Computed values

hydrogenated amorphous carbon with 36 atomic percent hydrogen (simulated as C$_{96}$H$_{54}$), reaction C=C + HCl → C(Cl)-CH of one molecule with one C=C bond, at one 1.37 Å bond picked for a low product, with the attacked C bonded to 1 H and 2 C, and the double bond's other C to 3 C at angles of 108° and 127° to the bond, before the molecule comes by r2SCAN+rVV10 (remark: the glass is a bond-switching model) → Bader charge on the attacked C atom -0.10 e, Bader partial charge on the other double-bond C 0.04 e